Computed values

In2PdIrBa [P4/nmm] by PET-OMat-S (machine-learned potential) -> formation energy -0.42 eV/atom
SnCdCu2S3Se [Cm], Sn-site Bi, 1 in every 4 substituted by r2SCAN+D3(BJ) -> substitution energy 1.29 eV
Hg3S2Se [P3m1], (11-20) surface, 6.3 Å film by PBEsol -> surface energy 0.25 J/m2
Ga2Zn2Y [P4/nmm], (100) facet, film 6.1 angstroms in thickness by r2SCAN (remark: doubtful: the cells may differ in a second way, such as a distortion that only some of them made, so their differences needn't come from the stated change) -> work function 3.86 eV
SnCdPb2Se4 [R-3m], neutral Se-site vacancy (next to 3 Cd and 3 Pb), 32-atom simulation cell, with respect to the elemental phases by HSE06 -> formation energy 2.44 eV
Y2I2Cl [C2/m] by r2SCAN+D3(BJ) -> lattice constant a 17.19 Å, lattice constant b 4.002 Å, lattice constant c 12.04 Å
Ba2Ta5O9 [P4/mmm], neutral O vacancy (site 1 of 4), 32-atom cell, from the pure elements by MACE-MPA-0 (machine-learned potential) -> formation energy 6.62 eV
Cu6BiO8 [Fm-3m], neutral Cu vacancy, 30-atom cell by HSE06 -> density of states within about 0.4 eV of the Fermi level 0.366 states/eV per atom